First-principles data

Sc2InN3 (space group C2/m) was studied in PET-OMAD-S (machine-learned potential), where its atomic volume equals 11.6 A^3/atom.

Within PBEsol, Al2PAs (space group Pmn21) (+0.8% biaxial strain in the (001) plane) is found to have a strain energy per atom of 1.433 meV atom⁻¹ and a mean in-plane stress σ∥ (positive = tensile) of 1.363 GPa.

rhombohedral B₅AsSb₄ (space group R3m, no. 160) was studied in PET-OMAD-S (machine-learned potential), where its atomic volume equals 17.0 A^3/atom.

Within rVV10, trigonal Pb₂SnI₆ (space group P3̄m1, no. 164) ((0001) biaxial strain, ε∥ = +3%, ε⊥ = 0) (remark: without LO-TO splitting) is found to have a top zone-centre optical mode of 126 cm⁻¹.